When Ag₂S₃ (No. 43) is calculated with MS1 (remark: doubtful: it relaxed to a cell whose proportions differ from the given one's by over 8%), the cell volume per atom is 25.2 Å3/atom.
We ran GGA-PBEsol on TiNbSe₄ (No. 12) and found that its cell volume per atom is 23.4 Å3/atom.
We ran HSE on Ba2Pt3HgSn4 (P-4m2) and found that its cell volume per atom is 25.0 Å3/atom.
We ran GGA-PBEsol on Li3Ag2Cu (Amm2) (-2% biaxial strain in the (001) plane) and found that its cell volume per atom is 14.6 Å3/atom.